Simulation summary

At the DFT (r2SCAN) level, YMgPd4 [F-43m] shows an absorptive part of the interband relative permittivity at 0.5 eV of 67, an absorptive part of the interband relative permittivity at 0.75 eV of 62, an absorptive part of the interband relative permittivity at 1 eV of 55, an absorptive part of the interband relative permittivity at 1.25 eV of 32, an absorptive part of the interband relative permittivity at 1.5 eV of 22 and an absorptive part of the interband relative permittivity at 2 eV of 19.
According to DFT (r2SCAN), Mg8Pt6Sb [R-3] has an absorptive part of the interband relative permittivity at 3 eV of 8.8 and an absorptive part of the interband relative permittivity at 5 eV of 4.5.
According to DFT (r2SCAN), YMg2Cu2 [I4/mmm] has an absorptive part of the interband relative permittivity at 3 eV of 6.7 and an absorptive part of the interband relative permittivity at 5 eV of 4.7.
At the DFT (r2SCAN) level, hexagonal Ba3In [P63/mmc] shows an absorptive part of the interband relative permittivity at 3 eV of 9.5 and an absorptive part of the interband relative permittivity at 5 eV of 2.9.
According to DFT (r2SCAN), La2Ru2Ge [C2/c] has an absorptive part of the interband relative permittivity at 0.5 eV of 44, an absorptive part of the interband relative permittivity at 0.75 eV of 51, an absorptive part of the interband relative permittivity at 1 eV of 38, an absorptive part of the interband relative permittivity at 1.25 eV of 31, an absorptive part of the interband relative permittivity at 1.5 eV of 32 and an absorptive part of the interband relative permittivity at 2 eV of 28.
According to DFT (r2SCAN), La2Ru4IrB4 [Fmmm] has an absorptive part of the interband relative permittivity at 0.5 eV of 78, an absorptive part of the interband relative permittivity at 0.75 eV of 41, an absorptive part of the interband relative permittivity at 1 eV of 28, an absorptive part of the interband relative permittivity at 1.25 eV of 19, an absorptive part of the interband relative permittivity at 1.5 eV of 19 and an absorptive part of the interband relative permittivity at 2 eV of 14.
According to DFT (r2SCAN), trigonal Na2Tl7 [P-31m] has an absorptive part of the interband relative permittivity at 3 eV of 6.3 and an absorptive part of the interband relative permittivity at 5 eV of 2.9.
At the DFT (r2SCAN) level, orthorhombic Y2Zn2Ga3 [Cmcm] shows an absorptive part of the interband relative permittivity at 0.5 eV of 24, an absorptive part of the interband relative permittivity at 0.75 eV of 25, an absorptive part of the interband relative permittivity at 1 eV of 35, an absorptive part of the interband relative permittivity at 1.25 eV of 31, an absorptive part of the interband relative permittivity at 1.5 eV of 23 and an absorptive part of the interband relative permittivity at 2 eV of 26.
At the DFT (r2SCAN) level, rhombohedral CaIrZnGe [R3m] shows an absorptive part of the interband relative permittivity at 0.5 eV of 42, an absorptive part of the interband relative permittivity at 0.75 eV of 28, an absorptive part of the interband relative permittivity at 1 eV of 31, an absorptive part of the interband relative permittivity at 1.25 eV of 28, an absorptive part of the interband relative permittivity at 1.5 eV of 28 and an absorptive part of the interband relative permittivity at 2 eV of 9.7.
At the DFT (r2SCAN) level, tetragonal Co2FeGe [P4/mmm] shows an absorptive part of the interband relative permittivity at 0.5 eV of 22, an absorptive part of the interband relative permittivity at 0.75 eV of 12, an absorptive part of the interband relative permittivity at 1 eV of 10, an absorptive part of the interband relative permittivity at 1.25 eV of 15, an absorptive part of the interband relative permittivity at 1.5 eV of 19 and an absorptive part of the interband relative permittivity at 2 eV of 29.
According to r2SCAN+rVV10, trigonal TiMo2Se4S2 [P3m1] has an absorptive part of the interband relative permittivity at 3 eV of 13 and an absorptive part of the interband relative permittivity at 5 eV of 12.
At the DFT (r2SCAN) level, tetragonal MnPd2Pt5 [I4/mmm] shows an absorptive part of the interband relative permittivity at 3 eV of 13 and an absorptive part of the interband relative permittivity at 5 eV of 4.9.
According to DFT (r2SCAN), hexagonal LaPtAs [P63/mmc] has an absorptive part of the interband relative permittivity at 0.5 eV of 15, an absorptive part of the interband relative permittivity at 0.75 eV of 21, an absorptive part of the interband relative permittivity at 1 eV of 11, an absorptive part of the interband relative permittivity at 1.25 eV of 30, an absorptive part of the interband relative permittivity at 1.5 eV of 21 and an absorptive part of the interband relative permittivity at 2 eV of 12.
At the DFT (r2SCAN) level, orthorhombic Sc5HfRh6 [Cmmm] shows an absorptive part of the interband relative permittivity at 3 eV of 6.5 and an absorptive part of the interband relative permittivity at 5 eV of 14.
At the DFT (r2SCAN) level, tetragonal Y2Ir5GeB2 [P4/mbm] shows an absorptive part of the interband relative permittivity at 3 eV of 16 and an absorptive part of the interband relative permittivity at 5 eV of 11.
According to DFT (r2SCAN), Ba2Mg3AlGe4 [P-4m2] has an absorptive part of the interband relative permittivity at 0.5 eV of 12, an absorptive part of the interband relative permittivity at 0.75 eV of 8.8, an absorptive part of the interband relative permittivity at 1 eV of 7.3, an absorptive part of the interband relative permittivity at 1.25 eV of 8.3, an absorptive part of the interband relative permittivity at 1.5 eV of 7.7 and an absorptive part of the interband relative permittivity at 2 eV of 15.
At the DFT (r2SCAN) level, orthorhombic La3Ga2Sn3 [Cmcm] shows an absorptive part of the interband relative permittivity at 3 eV of 17 and an absorptive part of the interband relative permittivity at 5 eV of 10.
At the DFT (r2SCAN) level, LaNiRh2Ga4 [R-3m] shows an absorptive part of the interband relative permittivity at 3 eV of 11 and an absorptive part of the interband relative permittivity at 5 eV of 7.3.
At the r2SCAN+rVV10 level, tetragonal KPb2Cl6 [P42/mnm] shows an absorptive part of the interband relative permittivity at 3 eV of 0.99 and an absorptive part of the interband relative permittivity at 5 eV of 3.3.
According to DFT (r2SCAN), tetragonal BaAu4In4 [P42/nmc] has an absorptive part of the interband relative permittivity at 3 eV of 9.5 and an absorptive part of the interband relative permittivity at 5 eV of 3.8.
According to DFT (r2SCAN), orthorhombic Nb3In [Cmcm] has an absorptive part of the interband relative permittivity at 3 eV of 22 and an absorptive part of the interband relative permittivity at 5 eV of 11.
According to DFT (r2SCAN), Ca2Au3InAl4 [P-4m2] has an absorptive part of the interband relative permittivity at 0.5 eV of 80, an absorptive part of the interband relative permittivity at 0.75 eV of 34, an absorptive part of the interband relative permittivity at 1 eV of 24, an absorptive part of the interband relative permittivity at 1.25 eV of 19, an absorptive part of the interband relative permittivity at 1.5 eV of 15 and an absorptive part of the interband relative permittivity at 2 eV of 13.
At the DFT (r2SCAN) level, tetragonal MgZr2Rh [P4mm] shows an absorptive part of the interband relative permittivity at 0.5 eV of 51, an absorptive part of the interband relative permittivity at 0.75 eV of 48, an absorptive part of the interband relative permittivity at 1 eV of 42, an absorptive part of the interband relative permittivity at 1.25 eV of 41, an absorptive part of the interband relative permittivity at 1.5 eV of 36 and an absorptive part of the interband relative permittivity at 2 eV of 19.
According to DFT (r2SCAN), orthorhombic HfCoSi2 [Immm] has an absorptive part of the interband relative permittivity at 3 eV of 15 and an absorptive part of the interband relative permittivity at 5 eV of 12.
According to r2SCAN+rVV10, monoclinic NiPtBi4 [P21/c] has an absorptive part of the interband relative permittivity at 0.5 eV of 82, an absorptive part of the interband relative permittivity at 0.75 eV of 68, an absorptive part of the interband relative permittivity at 1 eV of 64, an absorptive part of the interband relative permittivity at 1.25 eV of 51, an absorptive part of the interband relative permittivity at 1.5 eV of 49 and an absorptive part of the interband relative permittivity at 2 eV of 32.
At the DFT (r2SCAN) level, orthorhombic Ni3Cu [Pmm2] shows an absorptive part of the interband relative permittivity at 3 eV of 9.7 and an absorptive part of the interband relative permittivity at 5 eV of 4.8.
At the r2SCAN+rVV10 level, PdAsSe4 [P2/m] shows an absorptive part of the interband relative permittivity at 0.5 eV of 7.2, an absorptive part of the interband relative permittivity at 0.75 eV of 23, an absorptive part of the interband relative permittivity at 1 eV of 16, an absorptive part of the interband relative permittivity at 1.25 eV of 13, an absorptive part of the interband relative permittivity at 1.5 eV of 13 and an absorptive part of the interband relative permittivity at 2 eV of 18.
At the DFT (r2SCAN) level, PrCo4B [P6/mmm] shows an absorptive part of the interband relative permittivity at 0.5 eV of 86, an absorptive part of the interband relative permittivity at 0.75 eV of 56, an absorptive part of the interband relative permittivity at 1 eV of 43, an absorptive part of the interband relative permittivity at 1.25 eV of 32, an absorptive part of the interband relative permittivity at 1.5 eV of 31 and an absorptive part of the interband relative permittivity at 2 eV of 23.
At the DFT (r2SCAN) level, cubic CaPd3O4 [Pm-3n] shows an absorptive part of the interband relative permittivity at 3 eV of 9.1 and an absorptive part of the interband relative permittivity at 5 eV of 3.5.
At the DFT (r2SCAN) level, tetragonal Pd7In [I4/mmm] shows an absorptive part of the interband relative permittivity at 3 eV of 10 and an absorptive part of the interband relative permittivity at 5 eV of 5.3.
According to DFT (r2SCAN), Ag6SF5 [C2/m] has an absorptive part of the interband relative permittivity at 0.5 eV of 5.2, an absorptive part of the interband relative permittivity at 0.75 eV of 1.9, an absorptive part of the interband relative permittivity at 1 eV of 2.2, an absorptive part of the interband relative permittivity at 1.25 eV of 3.3, an absorptive part of the interband relative permittivity at 1.5 eV of 2.4 and an absorptive part of the interband relative permittivity at 2 eV of 2.7.
According to DFT (r2SCAN), NaCeRhH6 [F-43m] has an absorptive part of the interband relative permittivity at 0.5 eV of 20, an absorptive part of the interband relative permittivity at 0.75 eV of 5.0, an absorptive part of the interband relative permittivity at 1 eV of 8.9, an absorptive part of the interband relative permittivity at 1.25 eV of 5.6, an absorptive part of the interband relative permittivity at 1.5 eV of 3.5 and an absorptive part of the interband relative permittivity at 2 eV of 2.7.